Calculated properties

Compound; Space group; Method; f → unoccupied band transition energy within Hubbard-I [eV]
Cs₂NaEuBr₆; Fm3̄m; DFT-PBEsol; 8.5
LaEuO₂Se; Cmcm; DFT-PBEsol; 8.1
DyLuS₃; R32; DFT-PBEsol; 5.3
TmPt₄Hg; F4̄3m; DFT-PBEsol; 5.2